DFT results

Within rVV10, Cl substituting for S (site 1 of 2) in AsS (P212121) (1 in 16) is found to have a substitution energy of -0.1 eV. Within PBEsol, the (100) surface of ScAlGe (C2/m) (8.2 Å film) is found to have a work function of 3.3 eV. A (010) film of Sc5HfZn6 (~14 Å thick ({110} of the parent cubic lattice)) was studied in r2SCAN, where its density of states within about 0.2 eV of the Fermi level equals 0.979 states/eV per atom. Hf2ZrPt2Se10 (Cm) was studied in r²SCAN+D3(BJ), where its hole mass (harmonic mean over directions) equals 0.594 m_e and its energy of mixing from Hf3Pt2Se10 and Zr3Pt2Se10 in the C2/m structure equals 0.229 meV/atom. Sb replacing Sn (SbSn) in La3Pd2NiSn3 (P31m) (sublattice concentration 1/9) was studied in PET-OMAD-S (machine-learned potential), where its substitution energy equals -0.2 eV. Within optPBE-vdW, CaBe2Ge2-type TbIr2Si2 is found to have a net magnetic moment of 1.2 μB per atom. Tl2PdCuF6 (I4/mmm) was studied in mBEEF, where its density of states within about 0.4 eV of the Fermi level equals 0.304 states/eV per atom. a (110)-oriented Ta2Co2AlSb surface (I-42d) (4.1 Å slab) was studied in HSEsol+SOC (remark: doubtful: it includes the strain energy of another functional's geometry), where its surface energy equals 2.5 J/m². Within rev-vdW-DF2, a sheet of PtTa2S2Se4 (C2/m) (thickness 1 layer) (remark: doubtful) is found to have a work function of 5.4 eV. CdZnSeTe (Cc) was studied in PBEsol0, where its computed widest gap near the Fermi level equals 2.419 eV and its computed gap between filled and empty levels equals 2.419 eV. Within rev-vdW-DF2, CoCu (R-3m) is found to have a net magnetic moment of 0.8 μB per atom. Within PBEsol, Hf4MnFe3 (P4/mmm) is found to have a transverse speed of sound in a polycrystal of 2.569 km/s and an elastic Debye temperature of 346.9 K. Within MS1, Ti2NiAl3 (P63/mmc) (remark: doubtful) is found to have a net magnetic moment of 0.4 μB per atom. HfFeB4 (Cmmm) was studied in PBEsol, where its density of states within about 0.4 eV of the Fermi level equals 0.346 states/eV per atom. Within HSE06, Ga replacing Zn (GaZn) in BaZnSn (P63/mmc) (sublattice concentration 1/8) is found to have a substitution energy of 0.1 eV. Within WC, the (100) surface of Ru2PtCuAl2 (Cmmm) (8.3 Å film) (remark: doubtful: it includes the strain energy of another functional's geometry) is found to have a surface energy of 2.3 J/m².